Computed values

Compound & System & Theory & Remark & Distance from Hf to its nearest bonded O neighbour [Å] & Longest Hf–O bond [Å] \\
\hline
bare monoclinic HfO2(001) & surface Hf atom (bonded to 6 O; 0.8 Å below the adsorbate-free surface's top heavy atom) beside intact adsorbed HCOOH, coverage 0.95 per nm² & r2SCAN+rVV10 & the surface is metastable, as it has a lower form; at best metastable, as a reacted form is lower; a bond of the surface opens & 2.03 & 2.22 \\